{"formula": "amorphous InGaZnO4", "case": "In atom (bonded to 6 O; 3.66 Å from the defect) at an O vacancy holding one H (charge -1; as H on metal; the missing O was bonded to 1 In, 2 Ga and 1 Zn; nearest metals Ga at 1.8 Å, Ga at 2.1 Å, In at 2.3 Å, Zn at 2.4 Å and In at 3.7 Å)", "xc": "r2SCAN meta-GGA", "remark": "not checked against measurements; a learned potential made the glass; metals trap two of the electrons, and in HSE06 such forms are almost never as stable as charge +1; without the cell's charged background, about 0.2 eV higher per unit of positive charge; with the core hole its sign may differ", "initial-state chemical shift of the In 1s binding energy from its mean in the defect-free film [eV]": -0.22, "initial-state In 1s core-level shift (CLS) from the same atom's binding energy in the pristine structure [eV]": -0.11}